Compound  Space group  Case  Theory  Remark  Result  experimental value
Ga4As3P  P-43m  (100) surface, ending in half a plane of Ga over AsP and, on the other side, ending in half a plane of Ga over 2 As  DFT-r2SCAN  -  mean surface energy 1.03 J/m²; empty surface states below conduction bottom 0.22 eV; mean tensile surface stress averaged over directions 0.1 N/m  -
Ta2CTe2  P-3m1  -  r2SCAN+rVV10  -  states at Fermi level with spin-orbit coupling 0.18 per eV per atom  -
RhIn3  P42/mnm  (111) surface plane, outermost layer 2 In, subsurface Rh and, on the other side, outermost layer In, subsurface 2 In  DFT-r2SCAN  -  mean surface energy 0.82 J/m²; mean tensile surface stress averaged over directions 1.4 N/m  -
sapphire (alumina)  -  lanthanum-for-aluminum substitution  r2SCAN with HSE06 band edges  -  transition level above valence band (+1/0) 1.50 eV; transition level below conduction band (+1/0) 6.59 eV  -
Al2AsP  P-4m2  P on Al's site  r2SCAN with HSE06 band edges  -  emission width at 300 K (electron capture at charge +2) 0.28 eV  -
MgO (magnesium oxide)  -  (210) surface plane, outermost layer MgO, subsurface MgO  DFT-r2SCAN  -  empty surface states below conduction bottom 1.70 eV; tensile surface stress averaged over directions 1.5 N/m  -
β-silicon nitride  -  palladium-for-silicon substitution  DD-RSH-CAM  -  transition level above valence band (-2/-3) 4.92 eV; transition level below conduction band (-2/-3) 1.99 eV; transition level above valence band (-3/-4) 5.49 eV; transition level below conduction band (-3/-4) 1.43 eV  -
beta1-Cu3Al  Fm-3m  dilute Nb solute  DFT-r2SCAN  it replaces Cu  heat of solution at saturation 1.43 eV; change of volume 10.1 Å³ per solute atom  -
Na2PtH6  Fm-3m  magnesium-for-sodium substitution  DFT-HSE06  -  transition level above valence band (+1/0) 4.48 eV; transition level below conduction band (+1/0) 0.13 eV  -
Y2Mo3O12 (yttrium molybdate)  Pba2  (001) surface plane, outermost layer O, subsurface Mo and O, from the bulk band edges  DFT-r2SCAN  -  ionization energy 9.16 eV  -
BaO (barium oxide)  P63/mmc  (10-10) surface plane, outermost layer BaO, subsurface BaO, from the bulk band edges  r2SCAN+rVV10  -  ionization energy 3.10 eV  BaO (Fm-3m): ionisation energy = 5 eV (photoemission threshold)
Sb2(SO4)3  P21/c  N on O's site, site 4e at 0.16 0.56 0.4, in the growth that favours it most  r2SCAN with HSE06 band edges  -  formation energy with Fermi level in mid gap 2.17 eV  -
Zr0.5Lu0.5Ge2  Cmcm  randomly substituted solid solution  DFT-r2SCAN  -  mean nearest neighbour distances (Zr–Ge) 2.93 Å; mean nearest neighbour distances (Lu–Ge) 2.95 Å  -
Nb2SiTe4  P21/c  iodine-for-tellurium substitution, lattice site 4e (0.12, 0.73, 0.88), growth environment where the defect forms most readily  r2SCAN+rVV10 with HSE06 band edges  -  formation energy with Fermi level at valence band top (charge +1) 1.33 eV; formation energy with Fermi level at valence band top (charge 0) 1.59 eV  -
AgCu2TaSe4  P-42m  (100) surface, ending in half a plane of Cu over 2 Se, from the bulk band edges  DFT-HSE06  -  ionization energy 5.07 eV  -
Ta4C3N  Pm-3m  S as a dilute alloying solute  DFT-r2SCAN  it replaces N  heat of solution at saturation 2.28 eV; change of volume 11.5 Å³ per solute atom  -
GdTa0.125Nb0.875O4  C2/c  randomly substituted solid solution  DFT-r2SCAN  -  mean nearest neighbour distances (Ta–O) 1.89 Å; mean nearest neighbour distances (Nb–O) 1.89 Å  -
Li2PdO2  Immm  chlorine-for-oxygen substitution  DFT-HSE06  further charges may be stable  transition level above valence band (+1/0) 2.36 eV; transition level below conduction band (+1/0) 0.84 eV  -
ordered AgGa0.5Al0.5Te2  I-4  silicon-for-aluminum substitution  r2SCAN+rVV10 with HSE06 band edges  further charges may be stable  transition level above valence band (+1/-1) 1.22 eV; transition level below conduction band (+1/-1) 0.42 eV  -
quartz (silica)  P3221  nitrogen-for-oxygen substitution neighboring an interstitial hydrogen atom  DFT-HSE06  N_O–H_i(-2) is lower with its parts further apart  binding energy (positive if they attract) (Fermi level at the conduction band's bottom) -0.93 eV  -
TaMnFeAl  F-43m  (111) surface plane, outermost layer Mn, subsurface Al  DFT-r2SCAN  -  work function 3.19 eV  -
Cu2ZnSn0.25Ge0.75S4  I-4  randomly substituted solid solution  DFT-r2SCAN  -  mean nearest neighbour distances (Sn–S) 2.42 Å; mean nearest neighbour distances (Ge–S) 2.26 Å  -
1T-zirconium disulfide  -  tantalum-for-zirconium substitution  DFT-HSE06  -  transition level above valence band (+1/0) 1.41 eV; transition level below conduction band (+1/0) 0.31 eV  -
NbTe2 (niobium ditelluride)  Fmm2  -  r2SCAN+rVV10  -  exfoliation energy 20.5 meV/Å²; exfoliation energy 81 meV/atom; exfoliation energy from a better stacking 22.4 meV/Å²  -
wurtzite ZnO  P63mc  Cl on O's site next to Sn on Zn's site  PBE0  -  transition level above valence band (+3/+1) 2.39 eV  -
ZrSeS2  P21/m  (001) surface plane, outermost layer 2 S, subsurface Zr, from the bulk band edges  r2SCAN+rVV10  -  ionization energy 5.59 eV  -
Y2VO4(PO4)  I-4m2  (100) surface, ending in O over O and Y2VO4P, from the bulk band edges  DFT-r2SCAN  -  ionization energy 7.84 eV  -
cubic quadruple perovskite BiMn7O12  -  -  DFT-r2SCAN  -  volume 10.3 Å³/atom  -
EuRu2Ge2  I4/mmm  (001) surface plane, outermost layer half a layer of Eu, subsurface Ge  DFT-r2SCAN  -  moment within spheres of topmost atoms (Eu) 6.83 μB  -
Sr3LaMn2W2O12  P1  strontium vacancy (V_Sr) diffusion, ion charge: 2, path: the easiest  r2SCAN+U on a learned potential's paths  -  migration barrier 2.55 eV  -
AlN (aluminum nitride)  -  titanium-for-aluminum substitution  DFT-HSE06  -  emission width at 300 K (hole capture at charge 0) 0.66 eV  -
YB3O6  Ibam  (010) surface, ending in B over O  DFT-r2SCAN  -  outer atoms move out from slab middle (B) -0.41 Å  -